First-principles data

Formula  Symmetry  Functional  Result
TlCuGaF6  C2  DFT (r2SCAN)  nearest neighbours (Ga–F) 1.85 Å; nearest neighbours (Cu–F) 1.93 Å; nearest neighbours (Tl–F) 2.72 Å
Cs2TlSn2Br7  I4/mmm  r²SCAN+rVV10  nearest neighbours (Sn–Br) 2.87 Å; nearest neighbours (Cs–Br) 3.54 Å; nearest neighbours (Tl–Br) 3.89 Å
Sc$_3$RhGa$_3$  C2/m  DFT (r2SCAN)  nearest neighbours (Rh–Ga) 2.41 Å; nearest neighbours (Ga–Ga) 2.52 Å; nearest neighbours (Sc–Ga) 2.83 Å
Sr2Rh2Ga3  C2/m  DFT (r2SCAN)  nearest neighbours (Rh–Ga) 2.51 Å; nearest neighbours (Sr–Rh) 3.03 Å
K$_2$LiFeH$_6$  P$\bar{3}$m1  DFT (r2SCAN)  nearest neighbours (Fe–H) 1.61 Å; nearest neighbours (Li–H) 1.93 Å; nearest neighbours (K–H) 2.82 Å
ordered Mn$_3$Ge$_{0.5}$Si$_{0.5}$  P4/mmm  DFT (r2SCAN)  nearest neighbours (Mn–Mn) 2.60 Å; nearest neighbours (Mn–Si) 2.60 Å; nearest neighbours (Mn–Ge) 2.68 Å
NaAlTe$_2$  I$\bar{4}$2d  r²SCAN+rVV10  nearest neighbours (Al–Te) 2.61 Å; nearest neighbours (Na–Te) 3.10 Å
Y$_2$Co$_2$GeSiC  Cm  DFT (r2SCAN)  nearest neighbours (Co–C) 1.76 Å; nearest neighbours (Co–Si) 2.29 Å; nearest neighbours (Co–Ge) 2.36 Å; nearest neighbours (Y–C) 2.57 Å
KNa(SH)$_2$  C2/m  r²SCAN+rVV10  nearest neighbours (H–S) 1.35 Å; nearest neighbours (Na–S) 2.98 Å; nearest neighbours (K–S) 3.19 Å
Pr$_2$Sc$_3$Si$_4$  Pnma  DFT (r2SCAN)  nearest neighbours (Si–Si) 2.52 Å; nearest neighbours (Sc–Si) 2.76 Å; nearest neighbours (Pr–Si) 3.03 Å
TaV4W  F-43m  DFT (r2SCAN)  nearest neighbours (V–V) 2.48 Å; nearest neighbours (Ta–V) 2.91 Å; nearest neighbours (V–W) 2.91 Å
Ba$_3$PtP  P2$_1$/c  r²SCAN+rVV10  nearest neighbours (Ba–Pt) 3.13 Å; nearest neighbours (Ba–P) 3.20 Å
Cs$_3$Ag$_2$PuCl$_9$  P$\bar{3}$m1  r²SCAN+U  nearest neighbours (Ag–Cl) 2.59 Å; nearest neighbours (Pu–Cl) 2.65 Å; nearest neighbours (Cs–Cl) 3.58 Å
ordered Sr$_{0.5}$Ca$_{0.5}$Ag  P4/mmm  DFT (r2SCAN)  nearest neighbours (Ca–Ag) 3.29 Å; nearest neighbours (Sr–Ag) 3.29 Å
CrMn$_2$Fe$_4$  P1  DFT (r2SCAN)  nearest neighbours (Fe–Fe) 2.40 Å; nearest neighbours (Cr–Mn) 2.47 Å; nearest neighbours (Cr–Fe) 2.50 Å
MoZn  I4/mmm  DFT (r2SCAN)  nearest neighbours (Mo–Mo) 2.65 Å; nearest neighbours (Zn–Zn) 2.66 Å
Sc$_2$RuGa  P4/mmm  DFT (r2SCAN)  nearest neighbours (Sc–Ga) 2.82 Å; nearest neighbours (Sc–Ru) 2.82 Å
C$_7$H$_7$I$_2$N  Pbcn  r²SCAN+rVV10  nearest neighbours (C–H) 1.09 Å; nearest neighbours (C–N) 1.32 Å; nearest neighbours (C–C) 1.39 Å; nearest neighbours (C–I) 2.12 Å
CsAt (caesium astatide)  Pm$\bar{3}$m  r²SCAN+rVV10  nearest neighbours (Cs–At) 4.02 Å
AcNb6Cl18  R-3  r²SCAN+rVV10  nearest neighbours (Nb–Cl) 2.44 Å; nearest neighbours (Ac–Cl) 2.88 Å
K2NpTiO6  Fm-3m  DFT (r2SCAN)  nearest neighbours (Ti–O) 1.98 Å; nearest neighbours (Np–O) 2.07 Å; nearest neighbours (K–O) 2.86 Å
C6H4N2Se  P21/c  r²SCAN+rVV10  nearest neighbours (C–H) 1.08 Å; nearest neighbours (C–N) 1.16 Å; nearest neighbours (C–C) 1.39 Å; nearest neighbours (C–Se) 1.85 Å
La$_6$Sb$_3$P$_2$Se  C2/m  r²SCAN+rVV10  nearest neighbours (La–P) 3.03 Å; nearest neighbours (La–Se) 3.12 Å; nearest neighbours (La–Sb) 3.17 Å
LiAuNpTe3  Cmcm  r²SCAN+rVV10  nearest neighbours (Au–Te) 2.75 Å; nearest neighbours (Li–Au) 2.98 Å; nearest neighbours (Np–Te) 3.10 Å